Q: What does HSE06 give for intermetallic MgTaPtAu (space group P4mm, No. 99)?
A: The DOS within ~0.2 eV of E$_{F}$ is 0.373 states/eV per atom and the mean magnitude of the group velocity on the Fermi surface is 7.355 10⁵ m/s.

Task: estimate the PBEsol result for B2 scandium phosphide.
Answer: DOS within ~0.2 eV of E$_{F}$ 0.677 states/eV per atom

Task: estimate the LDA result for Ni4CoAl5 (space group P4/mmm).
Answer: DOS within ~0.2 eV of E$_{F}$ 0.464 states/eV per atom

Q: What does LDA give for intermetallic Fe$_{7}$Al (space group I4/mmm, No. 139)?
A: The DOS within ~0.2 eV of E$_{F}$ is 1.016 states/eV per atom, the spin polarisation in the vicinity of the Fermi level is 23.36 %, the isotropic shear modulus μ (Hill approximation) is 107.0 GPa, the Hill Young's modulus E$_{H}$ is 277.6 GPa, the c$_{11}$ is 409.8 GPa and the c$_{12}$ is 78.04 GPa.

Task: estimate the vdW-DF result for Pb$_{2}$Se$_{3}$ (lead selenide) (space group R$\bar{3}$c, No. 167) (+1% biaxial strain in the (0001) plane, other dimensions held).
Answer: DOS within ~0.2 eV of E$_{F}$ 0.928 states/eV per atom

Task: estimate the HISS result for Zr$_{2}$PbB (zirconium lead boride) (space group R$\bar{3}$m, No. 166) (on the lattice of Zr2GaB).
Answer: DOS within ~0.2 eV of E$_{F}$ 0.244 states/eV per atom

Task: estimate the PBEsol result for Cr2Te (space group Cmcm) (remark: doubtful).
Answer: DOS within ~0.2 eV of E$_{F}$ 0.547 states/eV per atom, spin polarisation in the vicinity of the Fermi level 24.01 % and largest local spin magnetic moment μ$_{spin}$ 1.271 μ_B

Task: estimate the PBEsol result for intermetallic CaInSn (space group P6$_{3}$/mmc, No. 194) (at 2 GPa).
Answer: DOS within ~0.2 eV of E$_{F}$ 0.335 states/eV per atom

Q: What does r²SCAN give for intermetallic FePtPd$_{3}$Cu$_{3}$ (space group Pmm2, No. 25)?
A: The DOS within ~0.2 eV of E$_{F}$ is 0.438 states/eV per atom, the spin polarisation in the vicinity of the Fermi level is -16.77 % and the largest local spin magnetic moment μ$_{spin}$ is 3.408 μ_B.

Q: What does LDA give for PtNb2Se6 (space group C2/m) (at 2 GPa)?
A: The DOS within ~0.2 eV of E$_{F}$ is 0.206 states/eV per atom.

Q: What does vdW-DF-C09 give for intermetallic TiTaCo$_{2}$Al$_{4}$ (space group Pmm2, No. 25) (+1.5% biaxial strain in the (010) plane)?
A: The DOS within ~0.2 eV of E$_{F}$ is 0.463 states/eV per atom.

Q: What does r²SCAN give for zincblende iridium mononitride?
A: The DOS within ~0.2 eV of E$_{F}$ is 0.605 states/eV per atom and the mean magnitude of the group velocity on the Fermi surface is 5.769 10⁵ m/s.

Task: estimate the r2SCAN+rVV10 result for FeGeOS (space group P4/nmm, No. 129).
Answer: DOS within ~0.2 eV of E$_{F}$ 0.302 states/eV per atom, spin polarisation in the vicinity of the Fermi level -67.08 % and largest local spin magnetic moment μ$_{spin}$ 3.535 μ_B

Task: estimate the r²SCAN result for Ni2W2Si3Ge (space group P4mm) (+1.5% shear strain between [100] and [001]).
Answer: DOS within ~0.2 eV of E$_{F}$ 0.681 states/eV per atom, elastic strain energy 0.362 meV per atom and shear stress 0.575 GPa

Q: What does PBEsol give for intermetallic IrRh$_{6}$In (space group P4/mmm, No. 123)?
A: The DOS within ~0.2 eV of E$_{F}$ is 0.883 states/eV per atom.

Task: estimate the PBEsol result for intermetallic YCo$_{2}$Al$_{2}$ (space group I4/mmm, No. 139).
Answer: DOS within ~0.2 eV of E$_{F}$ 0.851 states/eV per atom, isotropic shear modulus μ (Hill approximation) 39.57 GPa, Hill Young's modulus E$_{H}$ 107.5 GPa, c$_{11}$ 172.4 GPa, c$_{12}$ 88.21 GPa and c$_{13}$ 109.5 GPa